Computed values

When a gallium substitutional on tin (GaSn) in TaFe₂Sn (Fm-3m) (1 in 8) is calculated with r²SCAN+rVV10 (remark: not the ground state), the substitution energy is -0.3 eV.